Calculated properties

Task: estimate the r²SCAN result for an O atom (bonded to 1 In, 1 Ga and 1 Zn; 3.21 Å from the defect) at interstitial H (charge -1; as H on metal; nearest metals In at 1.9 Å, In at 2.0 Å, Ga at 3.2 Å, Ga at 3.3 Å and Ga at 3.4 Å) in amorphous-phase InGaZnO₄ (remark: such values missed their lab check; a learned potential made the glass; usually not the lowest form at this charge; includes a lasting rearrangement of the glass).
Answer: ¹⁷O quadrupole coupling C_Q (eQV_zz/h) 5.21 MHz and electric-field-gradient (EFG) asymmetry η 0.46